DFT results

CSe2 (Pa-3) by DD-RSH-CAM => calculated band gap 4.87 eV